Computed values

## rhombohedral W2VN3 in No. 155, R32 order with 42% unlike pairs
RPBE results
remark: doubtful: it includes the strain energy of another functional's geometry
ΔE relative to the R32 ordered structure (67% unlike pairs): 14.96 meV/atom